Simulation summary

Si-Si bond cleavage in Si(SiH3)2(OH)-SiH3 (a cluster model of silicon) by OH⁻ in aqueous solution, no explicit water beyond the model, etchant concentration 1 mol·L⁻¹, associative mechanism
functional: PBE0-D3(BJ)/SMD//B3LYP-D4
remark: this method missed its lab check; with so few waters the separated reactants lie too high, so the etchant seems too reactive
relative Gibbs energy of the pre-reactive complex (25 °C, separated reactants as zero): -59.1 kJ mol⁻¹
ΔG‡(TS1) vs. separated reactants (Si–O formation + H transfer, 25 °C): 7.6 kJ mol⁻¹
Gibbs free energy of the first intermediate (adduct) relative to the separated reactants at 25 °C: -40.7 kJ mol⁻¹
Gibbs free energy of TS2 (Si–Si bond cleavage) relative to the separated reactants at 25 °C: -28.4 kJ mol⁻¹
ΔG of the second intermediate vs. separated reactants (bond broken, new group bound to the center, 25 °C): -45.3 kJ mol⁻¹
ΔG(separated reactants → H-transfer TS3) at 25 °C: -41.7 kJ mol⁻¹